DFT (PBEsol) predicts that neutral Ta(Mo) in TaMoCN (#164) (calculated in a cell of 32 atoms) has a reflectance at 589 nm of 55.47 %, a refractive index at 589 nm of 3.633, an extinction coefficient at 589 nm of 3.342, a refractive index at 193 nm of 2.138 and an extinction coefficient at 193 nm of 1.957. r2SCAN meta-GGA gives Zr(Ta) in ScTaFe4 (#216) (1 out of 4) a lattice constant a of 6.971 Å, a mean distance from the doped site to its 16 nearest neighbours of 2.947 Å and a change in volume per atom of 1.325 %. HISS predicts that a 2D sheet of RhPCl2 (#156) (1 layer thick) (remark: doubtful) has an ionization energy of 8.31 eV. HSE06+D3(BJ) gives neutral Se(Pt) (site 2 of 5) in PtSeTe (#156) (relative to the pure elements, supercell of 45 atoms) (remark: doubtful: it includes the strain energy of another functional's geometry) a formation energy of 1.78 eV. HSE06 hybrid DFT gives neutral Ba(In) in BaIn2S2Se2 (#66) (relative to the pure elements, supercell of 28 atoms) (remark: doubtful: it includes the strain energy of another functional's geometry) a formation energy of -0.48 eV. PET-OMat-S (machine-learned potential) gives MgCd3Zn2Te6 (Cm) a volume of 33.7 Å³/atom. HSE06 hybrid DFT predicts that SrLa2SnO6(001) surface (#14) (film 12.0 angstroms in thickness) has an ionization energy of 5.87 eV. r2SCAN meta-GGA gives Au(Ni) in CrMn2Ni (#225) (1 out of 8) (remark: doubtful) a density of states within about 0.4 eV of the Fermi level of 0.763 states/eV per atom, a spin polarisation near the Fermi level of -4.68 %, a net spin moment of the cell of 43.85 μB and a largest spin moment on one atom of 3.493 μB.